Relaxed structures from a DFT study of Si2H6 adsorbed on Si-terminated Mo3Si(110) precovered with 14.8 F per nm²

They can include metastable forms and reference structures, such as a clean host or a free molecule. Learned potentials proposed many of the starting structures, and made any amorphous part.

A slab (F20H6Mo48Si26), relaxed in rev-vdW-DF2 with the first 32 atoms held:
100
Lattice="11.9807 0 0 -3.9936 11.2955 0 0 0 27.5" pbc="T T F"
Si 5.99 0 6
Si 9.984 1.412 6
Si 1.997 2.824 6
Si 5.99 4.236 6
Si -1.997 5.648 6
Si 1.997 7.06 6
Si 5.99 8.472 6
Si -1.997 9.884 6
Mo 0.499 0.706 6.865
Mo 3.494 0.706 6.865
Mo -0.499 3.53 6.865
Mo 8.486 3.53 6.865
Mo 4.493 6.354 6.865
Mo 7.488 6.354 6.865
Mo 0.499 9.178 6.865
Mo 3.494 9.178 6.865
Mo 7.987 0.706 7.729
Mo 5.99 2.118 7.729
Mo 3.994 3.53 7.729
Mo 1.997 4.942 7.729
Mo 0 6.354 7.729
Mo -1.997 7.766 7.729
Mo 7.987 9.178 7.729
Mo 5.99 10.589 7.729
Mo 1.498 2.118 8.594
Mo 10.483 2.118 8.594
Mo 6.489 4.942 8.594
Mo 9.485 4.942 8.594
Mo 2.496 7.766 8.594
Mo 5.491 7.766 8.594
Mo -1.498 10.589 8.594
Mo 1.498 10.589 8.594
Si 4.001 1.428 9.421
Si 7.964 2.827 9.43
Si 0.023 4.233 9.431
Si 3.986 5.631 9.421
Si 0.016 8.453 9.409
Si 3.979 9.902 9.409
Si 0.006 0.005 9.451
Si 7.98 7.054 9.45
Mo -2.537 9.132 10.278
Mo 6.53 9.224 10.28
Mo 9.44 0.646 10.394
Mo 6.519 0.769 10.371
Mo 5.457 3.484 10.399
Mo 2.53 3.576 10.399
Mo 1.468 6.291 10.371
Mo -1.453 6.413 10.394
Mo 9.984 3.53 11.025
Mo -0.078 2.088 11.126
Mo 8.065 4.971 11.124
Mo 4.022 7.767 11.068
Mo -0.029 10.587 11.068
Mo 1.975 0.729 11.172
Mo 6.011 6.33 11.172
Mo 1.998 9.179 11.18
Mo 4.46 1.89 11.968
Mo 7.511 2.244 11.987
Mo 0.474 4.816 11.988
Mo 3.528 5.17 11.969
Mo 8.427 7.84 12.036
Mo -0.46 7.986 11.96
Mo 4.455 10.368 11.961
Mo 7.546 10.514 12.038
Si 5.995 8.42 12.827
Si -2.002 9.932 12.825
Si 2.02 7.664 13.226
Si 1.978 10.687 13.23
Si 10.545 1.762 13.297
Si 9.422 5.299 13.292
Si 1.918 1.974 13.367
Si 6.07 5.087 13.369
F 5.898 1.103 13.544
F 2.089 5.953 13.544
F 8.885 1.737 13.677
F 1.423 3.547 13.703
F 6.561 3.511 13.702
F -0.9 5.332 13.678
F 10.83 0.23 13.945
F 3.522 2.259 13.913
F 4.466 4.804 13.914
F 9.125 6.83 13.943
F 0.441 7.675 13.934
F 3.557 10.679 13.94
F 5.648 8.271 14.402
F -1.652 10.074 14.402
F 8.968 4.418 14.547
F 2.862 8.048 14.53
F 1.134 10.304 14.534
F 11 2.638 14.556
F 1.375 1.271 14.692
F 6.616 5.786 14.695
H 7.851 9.309 15.416
H -0.999 7.659 16.29
Si 8.292 9.296 16.843
H 9.143 6.225 16.955
Si -2.176 7.541 17.204
H -3.062 10.614 17.156
H 7.084 9.116 17.702
H -1.684 7.565 18.614

A slab (F20H6Mo48Si26), relaxed in rev-vdW-DF2 with the first 32 atoms held:
100
Lattice="11.9807 0 0 -3.9936 11.2955 0 0 0 27.5" pbc="T T F"
Si 5.99 0 6
Si 9.984 1.412 6
Si 1.997 2.824 6
Si 5.99 4.236 6
Si -1.997 5.648 6
Si 1.997 7.06 6
Si 5.99 8.472 6
Si -1.997 9.884 6
Mo 0.499 0.706 6.865
Mo 3.494 0.706 6.865
Mo -0.499 3.53 6.865
Mo 8.486 3.53 6.865
Mo 4.493 6.354 6.865
Mo 7.488 6.354 6.865
Mo 0.499 9.178 6.865
Mo 3.494 9.178 6.865
Mo 7.987 0.706 7.729
Mo 5.99 2.118 7.729
Mo 3.994 3.53 7.729
Mo 1.997 4.942 7.729
Mo 0 6.354 7.729
Mo -1.997 7.766 7.729
Mo 7.987 9.178 7.729
Mo 5.99 10.589 7.729
Mo 1.498 2.118 8.594
Mo 10.483 2.118 8.594
Mo 6.489 4.942 8.594
Mo 9.485 4.942 8.594
Mo 2.496 7.766 8.594
Mo 5.491 7.766 8.594
Mo -1.498 10.589 8.594
Mo 1.498 10.589 8.594
Si 3.999 1.431 9.401
Si -0.009 4.257 9.434
Si 3.986 5.628 9.408
Si 7.967 7.059 9.434
Si 0.004 8.467 9.448
Si 3.995 9.895 9.427
Si -3.984 11.276 9.444
Si 8.018 2.828 9.457
Mo -2.557 9.111 10.286
Mo 6.553 9.222 10.304
Mo 9.473 0.641 10.36
Mo 6.535 0.787 10.372
Mo 5.463 3.476 10.387
Mo 2.53 3.583 10.383
Mo 1.463 6.292 10.386
Mo -1.46 6.431 10.379
Mo 7.997 4.959 11.031
Mo 1.966 0.753 11.148
Mo -0.014 2.105 11.058
Mo 3.997 7.767 11.053
Mo 0.011 10.601 11.06
Mo 5.964 6.307 11.173
Mo 2.002 9.185 11.176
Mo 10.027 3.565 11.264
Mo 4.463 1.852 11.944
Mo 7.475 2.352 12.014
Mo 0.555 4.688 11.997
Mo 3.502 5.164 11.962
Mo 4.493 10.428 11.975
Mo -0.53 7.905 12.065
Mo 8.314 7.811 12.153
Mo 7.555 10.522 12.183
Si -1.955 9.923 12.599
Si 5.873 8.38 12.762
F 8.418 5.669 13.131
Si 1.936 10.78 13.165
Si 10.035 2.067 13.273
Si 2.18 7.765 13.293
Si 2.001 1.869 13.366
F 9.967 0.351 13.497
F 5.946 1.217 13.515
Si 10.129 5.068 13.511
Si 5.958 5.201 13.463
F 2.329 6.085 13.622
F 1.677 3.476 13.677
F 6.622 3.684 13.684
F -1.597 6.739 13.757
F 4.405 4.708 13.938
F 3.479 10.728 13.925
F 3.603 2.046 13.953
F 8.505 2.119 13.995
F -0.184 4.933 13.988
F 0.623 7.751 13.96
H 8.405 7.859 14.032
H 7.81 10.65 14.074
F 5.454 8.219 14.327
F 1.052 10.448 14.469
F 10.962 2.306 14.56
F 2.925 8.235 14.627
F 1.399 1.198 14.695
Si 8.281 9.286 14.686
F 6.426 5.849 14.846
F 9.575 4.62 14.95
H 7.128 9.028 15.596
H -0.976 10.737 15.748
H -1.024 8.291 16.037
Si -1.804 9.557 16.081
H -2.439 9.727 17.422

A slab (F20H6Mo48Si26), relaxed in rev-vdW-DF2 with the first 32 atoms held:
100
Lattice="11.9807 0 0 -3.9936 11.2955 0 0 0 27.5" pbc="T T F"
Si 5.99 0 6
Si 9.984 1.412 6
Si 1.997 2.824 6
Si 5.99 4.236 6
Si -1.997 5.648 6
Si 1.997 7.06 6
Si 5.99 8.472 6
Si -1.997 9.884 6
Mo 0.499 0.706 6.865
Mo 3.494 0.706 6.865
Mo -0.499 3.53 6.865
Mo 8.486 3.53 6.865
Mo 4.493 6.354 6.865
Mo 7.488 6.354 6.865
Mo 0.499 9.178 6.865
Mo 3.494 9.178 6.865
Mo 7.987 0.706 7.729
Mo 5.99 2.118 7.729
Mo 3.994 3.53 7.729
Mo 1.997 4.942 7.729
Mo 0 6.354 7.729
Mo -1.997 7.766 7.729
Mo 7.987 9.178 7.729
Mo 5.99 10.589 7.729
Mo 1.498 2.118 8.594
Mo 10.483 2.118 8.594
Mo 6.489 4.942 8.594
Mo 9.485 4.942 8.594
Mo 2.496 7.766 8.594
Mo 5.491 7.766 8.594
Mo -1.498 10.589 8.594
Mo 1.498 10.589 8.594
Si 3.978 1.43 9.409
Si 0.007 4.252 9.421
Si 3.97 5.651 9.431
Si 8.011 7.057 9.431
Si -0.008 8.455 9.421
Si -3.978 11.277 9.41
Si 7.994 2.83 9.45
Si 3.988 9.878 9.45
Mo 9.444 0.66 10.279
Mo 6.53 0.753 10.277
Mo 5.446 3.471 10.393
Mo 2.525 3.592 10.371
Mo 1.464 6.308 10.399
Mo -1.463 6.4 10.4
Mo -2.526 9.115 10.371
Mo 6.535 9.238 10.394
Mo 5.991 6.354 11.025
Mo -0.03 2.115 11.069
Mo 7.909 4.911 11.126
Mo 4.071 7.795 11.125
Mo 0.028 10.592 11.068
Mo 1.996 0.706 11.181
Mo 9.963 3.553 11.173
Mo 2.018 9.156 11.169
Mo 4.454 1.898 11.959
Mo 7.547 2.045 12.034
Mo 0.467 4.714 11.969
Mo 3.519 5.067 11.988
Mo 8.463 7.638 11.987
Mo -0.465 7.996 11.969
Mo 4.434 10.663 12.037
Mo 7.526 10.811 11.962
Si 9.976 1.461 12.829
Si 2.003 11.247 12.819
Si 1.976 2.218 13.229
Si -1.978 10.491 13.231
Si 6.555 4.582 13.297
Si 5.432 8.117 13.295
Si 9.907 4.798 13.369
Si 2.079 7.91 13.361
F 1.907 3.93 13.544
F -1.903 8.78 13.545
F 4.895 4.555 13.676
F 2.571 6.337 13.705
F 9.412 6.372 13.703
F 7.092 8.142 13.679
F 3.555 2.207 13.94
F 6.843 3.049 13.943
F -0.469 5.085 13.913
F 0.477 7.632 13.915
F 5.151 9.651 13.941
F -3.558 10.498 13.94
F 10.305 1.599 14.408
F 1.648 11.114 14.396
F 1.129 1.837 14.531
F -1.136 10.875 14.535
F 7.007 5.457 14.557
F 4.976 7.244 14.556
F 9.364 4.097 14.695
F 2.63 8.619 14.681
H 8.147 0.329 15.544
H 6.631 1.872 16.631
Si 7.531 0.7 16.852
H 1.099 9.917 16.989
H 8.63 1.113 17.776
H 3.193 8.964 17.77
Si 2.344 10.193 17.763
H 1.968 10.512 19.173

A slab (F20H6Mo48Si26), relaxed in rev-vdW-DF2 with the first 32 atoms held:
100
Lattice="11.9807 0 0 -3.9936 11.2955 0 0 0 27.5" pbc="T T F"
Si 5.99 0 6
Si 9.984 1.412 6
Si 1.997 2.824 6
Si 5.99 4.236 6
Si -1.997 5.648 6
Si 1.997 7.06 6
Si 5.99 8.472 6
Si -1.997 9.884 6
Mo 0.499 0.706 6.865
Mo 3.494 0.706 6.865
Mo -0.499 3.53 6.865
Mo 8.486 3.53 6.865
Mo 4.493 6.354 6.865
Mo 7.488 6.354 6.865
Mo 0.499 9.178 6.865
Mo 3.494 9.178 6.865
Mo 7.987 0.706 7.729
Mo 5.99 2.118 7.729
Mo 3.994 3.53 7.729
Mo 1.997 4.942 7.729
Mo 0 6.354 7.729
Mo -1.997 7.766 7.729
Mo 7.987 9.178 7.729
Mo 5.99 10.589 7.729
Mo 1.498 2.118 8.594
Mo 10.483 2.118 8.594
Mo 6.489 4.942 8.594
Mo 9.485 4.942 8.594
Mo 2.496 7.766 8.594
Mo 5.491 7.766 8.594
Mo -1.498 10.589 8.594
Mo 1.498 10.589 8.594
Si 3.995 1.445 9.416
Si 7.971 2.829 9.425
Si 0.004 4.277 9.45
Si 3.968 5.638 9.378
Si 8.03 7.054 9.432
Si 3.987 9.892 9.391
Si -3.967 11.289 9.43
Si -0.004 8.451 9.457
Mo 6.549 9.242 10.288
Mo 9.452 0.643 10.372
Mo 6.51 0.78 10.381
Mo 5.443 3.497 10.404
Mo 2.537 3.602 10.392
Mo 1.492 6.325 10.426
Mo -1.424 6.438 10.365
Mo -2.554 9.138 10.399
Mo -0.003 2.118 11.021
Mo 5.965 6.381 11.048
Mo 4.013 7.793 11.043
Mo 0.024 10.59 11.034
Mo 2.013 0.775 11.147
Mo 9.983 3.448 11.121
Mo 1.987 9.223 11.141
Mo 7.945 4.93 11.167
Mo 4.46 10.358 11.933
Mo 4.46 1.899 11.997
Mo 7.509 2.282 11.983
Mo 3.648 5.125 11.982
Mo 7.493 10.666 11.968
Mo 0.543 4.817 12.072
Mo 8.346 7.615 12.115
Mo -0.563 7.968 12.279
Si 9.905 5.629 12.617
Si 5.954 8.409 12.793
Si -1.667 10.193 12.961
Si 10.113 2.111 13.334
Si 2.112 10.545 13.307
Si 1.883 1.886 13.397
Si 7.092 4.737 13.546
F 1.289 3.423 13.649
F 10.535 0.506 13.677
F 5.66 0.826 13.681
F -3.249 10.303 13.712
F 6.285 3.274 13.77
F 3.745 4.776 13.81
F 8.518 1.86 13.889
F 3.452 2.191 13.947
F -1.136 5.062 13.866
F 1.324 5.765 13.909
F 2.923 7.665 13.926
H 8.065 7.986 13.874
Si 1.318 7.442 13.984
H -0.595 7.542 13.997
F 3.701 10.699 13.965
F 6.151 5.766 14.328
F -0.943 10.691 14.348
Si -2.317 7.783 14.403
F 5.711 8.426 14.4
F 1.507 9.858 14.637
F 1.238 1.29 14.731
F 10.72 2.711 14.682
F 8.25 4.514 14.656
H 9.689 6.462 15.099
F 1.006 7.543 15.555
H -2.969 10.443 16.303
Si -2.44 9.063 16.405
H -1.062 9.013 16.967
H 8.628 8.195 17.208

A slab (F20H6Mo48Si26), relaxed in rev-vdW-DF2 with the first 32 atoms held:
100
Lattice="11.9807 0 0 -3.9936 11.2955 0 0 0 27.5" pbc="T T F"
Si 5.99 0 6
Si 9.984 1.412 6
Si 1.997 2.824 6
Si 5.99 4.236 6
Si -1.997 5.648 6
Si 1.997 7.06 6
Si 5.99 8.472 6
Si -1.997 9.884 6
Mo 0.499 0.706 6.865
Mo 3.494 0.706 6.865
Mo -0.499 3.53 6.865
Mo 8.486 3.53 6.865
Mo 4.493 6.354 6.865
Mo 7.488 6.354 6.865
Mo 0.499 9.178 6.865
Mo 3.494 9.178 6.865
Mo 7.987 0.706 7.729
Mo 5.99 2.118 7.729
Mo 3.994 3.53 7.729
Mo 1.997 4.942 7.729
Mo 0 6.354 7.729
Mo -1.997 7.766 7.729
Mo 7.987 9.178 7.729
Mo 5.99 10.589 7.729
Mo 1.498 2.118 8.594
Mo 10.483 2.118 8.594
Mo 6.489 4.942 8.594
Mo 9.485 4.942 8.594
Mo 2.496 7.766 8.594
Mo 5.491 7.766 8.594
Mo -1.498 10.589 8.594
Mo 1.498 10.589 8.594
Si 4.006 1.42 9.423
Si 7.967 2.796 9.41
Si 0.023 4.242 9.411
Si 3.99 5.627 9.414
Si 0.014 8.459 9.432
Si 4.004 9.895 9.427
Si 7.965 11.29 9.415
Si 7.955 7.07 9.454
Mo -2.508 9.126 10.27
Mo 9.403 0.648 10.417
Mo 6.525 0.758 10.404
Mo 5.448 3.466 10.402
Mo 2.528 3.58 10.393
Mo 1.458 6.28 10.39
Mo -1.458 6.401 10.35
Mo 6.543 9.248 10.408
Mo 3.997 7.75 11.039
Mo 1.977 0.714 11.115
Mo -0.041 2.122 11.061
Mo 9.973 3.547 11.059
Mo 8 4.931 11.051
Mo 2.004 9.156 11.141
Mo -0.005 10.584 11.111
Mo 5.985 6.298 11.196
Mo 4.396 1.897 11.982
Mo 7.577 2.336 11.985
Mo 0.379 4.765 11.981
Mo 3.526 5.156 11.96
Mo 8.607 7.698 12.022
Mo -0.502 7.921 11.99
Mo 4.358 10.407 12.013
Mo 7.645 10.775 11.986
Si 6.13 8.308 12.748
Si -1.998 9.891 12.828
Si 9.799 5.591 12.933
Si 10.327 1.861 13.177
Si 1.666 10.881 13.176
Si 1.766 2.038 13.289
Si 2.107 7.742 13.264
Si 6.055 5.093 13.42
F 2.311 6.069 13.61
F 5.639 1.269 13.664
F 1.354 3.639 13.675
F 6.749 3.595 13.731
F 10.685 0.301 13.821
F 8.714 1.753 13.766
F -0.639 5.44 13.761
F 5.271 9.302 13.801
F 3.272 10.871 13.813
F 3.34 2.259 13.888
F 4.471 4.594 13.856
F 0.547 7.72 13.94
F 7.316 8.019 13.93
F 9.013 5.18 14.294
F 10.842 2.735 14.421
F -1.805 10.093 14.422
F 2.933 8.226 14.55
F 0.948 10.354 14.509
F 1.159 1.321 14.58
F 6.364 5.81 14.809
H 2.744 10.298 17.187
H 4.947 0.621 17.399
H 0.458 9.545 17.497
Si 1.452 10.592 17.878
Si 1.761 10.626 20.202
H 6.766 0.364 20.576
H 2.243 9.296 20.679
H 0.478 10.943 20.896

A slab (F20Mo48Si24), relaxed in rev-vdW-DF2 with the first 32 atoms held:
92
Lattice="11.9807 0 0 -3.9936 11.2955 0 0 0 27.5" pbc="T T F"
Si 5.99 0 6
Si 9.984 1.412 6
Si 1.997 2.824 6
Si 5.99 4.236 6
Si -1.997 5.648 6
Si 1.997 7.06 6
Si 5.99 8.472 6
Si -1.997 9.884 6
Mo 0.499 0.706 6.865
Mo 3.494 0.706 6.865
Mo -0.499 3.53 6.865
Mo 8.486 3.53 6.865
Mo 4.493 6.354 6.865
Mo 7.488 6.354 6.865
Mo 0.499 9.178 6.865
Mo 3.494 9.178 6.865
Mo 7.987 0.706 7.729
Mo 5.99 2.118 7.729
Mo 3.994 3.53 7.729
Mo 1.997 4.942 7.729
Mo 0 6.354 7.729
Mo -1.997 7.766 7.729
Mo 7.987 9.178 7.729
Mo 5.99 10.589 7.729
Mo 1.498 2.118 8.594
Mo 10.483 2.118 8.594
Mo 6.489 4.942 8.594
Mo 9.485 4.942 8.594
Mo 2.496 7.766 8.594
Mo 5.491 7.766 8.594
Mo -1.498 10.589 8.594
Mo 1.498 10.589 8.594
Si 0.007 0.006 9.449
Si 4 1.428 9.422
Si 7.963 2.827 9.43
Si 0.024 4.233 9.43
Si 3.987 5.632 9.421
Si 7.98 7.054 9.449
Si 0.015 8.453 9.409
Si 3.979 9.902 9.409
Mo -2.537 9.131 10.278
Mo 6.53 9.224 10.278
Mo 9.438 0.647 10.394
Mo 6.518 0.768 10.371
Mo 5.457 3.485 10.399
Mo 2.53 3.575 10.399
Mo 1.469 6.292 10.371
Mo -1.452 6.413 10.394
Mo 9.984 3.53 11.024
Mo -0.078 2.088 11.125
Mo 8.065 4.972 11.125
Mo 4.025 7.77 11.071
Mo -0.031 10.586 11.071
Mo 1.976 0.728 11.173
Mo 6.011 6.332 11.173
Mo 1.996 9.178 11.177
Mo 4.46 1.891 11.968
Mo 7.511 2.243 11.987
Mo 0.474 4.816 11.987
Mo 3.526 5.17 11.968
Mo 8.427 7.832 12.028
Mo -0.459 7.987 11.962
Mo 4.452 10.369 11.962
Mo 7.546 10.524 12.029
Si 6.004 8.43 12.828
Si -2.012 9.926 12.828
Si 2.019 7.664 13.224
Si 1.97 10.691 13.225
Si 10.547 1.756 13.294
Si 9.418 5.304 13.295
Si 1.919 1.975 13.367
Si 6.065 5.086 13.367
F 5.897 1.107 13.544
F 2.087 5.952 13.544
F 8.886 1.729 13.675
F 1.422 3.548 13.702
F 6.561 3.512 13.702
F -0.903 5.328 13.675
F 10.834 0.225 13.946
F 3.523 2.262 13.912
F 4.461 4.8 13.913
F 9.131 6.835 13.946
F 0.443 7.676 13.939
F 3.546 10.677 13.939
F 5.72 8.319 14.418
F -1.729 10.037 14.419
F 2.872 8.046 14.522
F 1.118 10.308 14.524
F 10.999 2.636 14.551
F 8.965 4.424 14.551
F 1.379 1.271 14.692
F 6.606 5.789 14.692
